According to DFT-HSE06, HfVPtS6 [P3m1] has a calculated band gap Eg of 0.0 eV.
According to HISS+SOC, LaAg₅ [F4̄3m] has a calculated band gap Eg of 0.0 eV.
According to DFT-HSE06, BaZnBiH [P3m1] has a calculated band gap Eg of 1.0 eV.
According to PBEsol+SOC, CoPdAs [F-43m] has a calculated band gap Eg of 0.0 eV.